First-principles data

Calculations on the Mn-Ru-Rh-Ga compound MnRuRhGa in R3m with SevenNet-l3i5 (machine-learned potential) yield a c44 of 24.05 GPa, a highest zone-center phonon frequency of the computed cell of 229.8 cm⁻¹, a Poisson's ratio (Hill) of 0.443, a polycrystalline longitudinal elastic wave velocity v_l of 5.140 km/s, a polycrystalline transverse sound velocity of 1.644 km/s and an elastic Debye temperature θ_D of 232.5 K.

Calculations on Cu2SiTe4 in I-42m with MACE-MPA-0 (machine-learned potential) yield a c44 of 9.82 GPa, a Poisson's ratio (Hill) of 0.348, a polycrystalline longitudinal elastic wave velocity v_l of 2.554 km/s, a polycrystalline transverse sound velocity of 1.234 km/s and an elastic Debye temperature θ_D of 135.5 K.

Calculations on the beryllium mercury sulfide BeHg4S5 in R3m with PET-OMat-S (machine-learned potential) yield a c44 of 18.11 GPa, a Poisson's ratio (Hill) of 0.401, a polycrystalline longitudinal elastic wave velocity v_l of 3.212 km/s, a polycrystalline transverse sound velocity of 1.303 km/s and an elastic Debye temperature θ_D of 151.7 K.

With PET-OMAD-S (machine-learned potential), we obtain for the Nb-Rh-Al compound NbRhAl5 in P4/mmm a c44 of 72.27 GPa, a Poisson's ratio (Hill) of 0.279, a polycrystalline longitudinal elastic wave velocity v_l of 6.527 km/s, a polycrystalline transverse sound velocity of 3.615 km/s and an elastic Debye temperature θ_D of 476.5 K.